{"formula": "orthorhombic H3 Li2 Pt2", "sg": "Pmmm, No. 47", "xc": "phonons alone in PBEsol, at 300 K", "electron mean free path at 300 K [nm]": 25.5}
{"formula": "hexagonal Li1 Mg1 Rh3 Zn1", "sg": "P-6, No. 174", "xc": "phonons alone in PBEsol, at 300 K", "electron mean free path at 300 K [nm]": 12.5}
{"formula": "1T-nickel ditelluride", "xc": "phonons alone in PBEsol, at 300 K", "electron mean free path at 300 K [nm]": 7.6}
{"formula": "tetragonal Ca1 H2 Pd1", "sg": "P4/mmm, No. 123", "xc": "phonons alone in PBEsol, at 300 K", "electron mean free path at 300 K [nm]": 17.0}